Calculated properties

VAgK$_2$S$_4$ [Fddd, #70] by rev-vdW-DF2 -> formation enthalpy -1.0 eV per atom
EuCd2P2 [P-3m1, trigonal] by optB86b-vdW -> site-resolved spin magnetic moment of Eu 6.74 μB